Calculated properties

Within PBEsol, TlNiGaF<sub>6</sub> (P312) (remark: without LO-TO splitting) is found to have a highest phonon wavenumber at q = 0 (without LO–TO splitting) of 493 cm^-1.

Sn2PtS6 (C2/m) was studied in rev-vdW-DF2 (remark: without LO-TO splitting), where its highest phonon wavenumber at q = 0 (without LO–TO splitting) equals 333 cm^-1.

Within PET-OMat-S (machine-learned potential), Sc<sub>4</sub>Ir<sub>3</sub> (R-3m) (remark: without LO-TO splitting) is found to have a highest phonon wavenumber at q = 0 (without LO–TO splitting) of 264 cm^-1.

Within PET-OMat-S (machine-learned potential), MgSnFeF<sub>6</sub> (C2) (remark: without LO-TO splitting) is found to have a highest phonon wavenumber at q = 0 (without LO–TO splitting) of 419 cm^-1.

Within MACE-MPA-0 (machine-learned potential), Al4P2AsSb (P3m1) (remark: without LO-TO splitting) is found to have a highest phonon wavenumber at q = 0 (without LO–TO splitting) of 405 cm^-1.

Nb<sub>2</sub>CuC (P6<sub>3</sub>/mmc) was studied in PET-OMat-S (machine-learned potential) (remark: without LO-TO splitting), where its highest phonon wavenumber at q = 0 (without LO–TO splitting) equals 634 cm^-1.

Within PET-MAD-S 1.6 (machine-learned potential), Mg<sub>4</sub>Pt<sub>2</sub>Ag (R-3m) (remark: without LO-TO splitting) is found to have a highest phonon wavenumber at q = 0 (without LO–TO splitting) of 300 cm^-1.

Ta4NbC5 (I4/m) was studied in SevenNet-l3i5 (machine-learned potential) (remark: without LO-TO splitting), where its highest phonon wavenumber at q = 0 (without LO–TO splitting) equals 607 cm^-1.

La<sub>2</sub>YNi<sub>2</sub>B<sub>2</sub>N<sub>3</sub> (I4/mmm) was studied in PBEsol (remark: without LO-TO splitting), where its highest phonon wavenumber at q = 0 (without LO–TO splitting) equals 1003 cm^-1.

Within PET-MAD-S 1.6 (machine-learned potential), SrRh<sub>2</sub>Zn (R-3m) (remark: without LO-TO splitting) is found to have a highest phonon wavenumber at q = 0 (without LO–TO splitting) of 247 cm^-1.

Within PET-OMat-S (machine-learned potential), RhPt<sub>2</sub>Ga<sub>2</sub> (P-3m1) (remark: without LO-TO splitting) is found to have a highest phonon wavenumber at q = 0 (without LO–TO splitting) of 219 cm^-1.

BeZnSn<sub>2</sub>As<sub>4</sub> (I-4) was studied in PBEsol (remark: without LO-TO splitting), where its highest phonon wavenumber at q = 0 (without LO–TO splitting) equals 513 cm^-1.

Within PBEsol, Pb<sub>7</sub>Se<sub>6</sub>Te (C2/m) (remark: without LO-TO splitting) is found to have a highest phonon wavenumber at q = 0 (without LO–TO splitting) of 134 cm^-1.

Within PBEsol, Ba<sub>5</sub>RhAu<sub>2</sub> (Pbam) (remark: without LO-TO splitting) is found to have a highest phonon wavenumber at q = 0 (without LO–TO splitting) of 119 cm^-1.

Sb<sub>5</sub>Se<sub>5</sub>S<sub>2</sub> (C2/m) was studied in PBEsol (remark: without LO-TO splitting), where its highest phonon wavenumber at q = 0 (without LO–TO splitting) equals 247 cm^-1.

Pd<sub>4</sub>As (P-42<sub>1</sub>c) was studied in PBEsol (remark: without LO-TO splitting), where its highest phonon wavenumber at q = 0 (without LO–TO splitting) equals 248 cm^-1.

Within MACE-MPA-0 (machine-learned potential), Ca<sub>3</sub>Zn<sub>4</sub> (Immm) (remark: without LO-TO splitting) is found to have a highest phonon wavenumber at q = 0 (without LO–TO splitting) of 161 cm^-1.

InGa<sub>4</sub>As<sub>4</sub>Sb (Imm2) was studied in PBEsol (remark: without LO-TO splitting), where its highest phonon wavenumber at q = 0 (without LO–TO splitting) equals 257 cm^-1.

Y<sub>2</sub>Pt<sub>2</sub>In (P4/mbm) was studied in PET-MAD-S 1.6 (machine-learned potential) (remark: without LO-TO splitting), where its highest phonon wavenumber at q = 0 (without LO–TO splitting) equals 193 cm^-1.

Within MACE-MPA-0 (machine-learned potential), CaMn4Ge6 (I-42m) (remark: without LO-TO splitting) is found to have a highest phonon wavenumber at q = 0 (without LO–TO splitting) of 294 cm^-1.

CrTiHfN<sub>3</sub> (P3m1) was studied in MACE-MPA-0 (machine-learned potential) (remark: not the ground state; without LO-TO splitting), where its highest phonon wavenumber at q = 0 (without LO–TO splitting) equals 481 cm^-1.

Within rVV10, Sc2S2BrI (Pmm2) (remark: without LO-TO splitting) is found to have a highest phonon wavenumber at q = 0 (without LO–TO splitting) of 322 cm^-1.

Within r2SCAN, Ti<sub>2</sub>FeIr (P4/mmm) (remark: without LO-TO splitting) is found to have a highest phonon wavenumber at q = 0 (without LO–TO splitting) of 353 cm^-1.

Within PBEsol, SrMgPdSi<sub>2</sub> (I-4m2) (remark: without LO-TO splitting) is found to have a highest phonon wavenumber at q = 0 (without LO–TO splitting) of 388 cm^-1.